First-principles data

With r²SCAN, we obtain for NaAcO2 (Pnma) a mean atomic volume of 17.6 A^3/atom.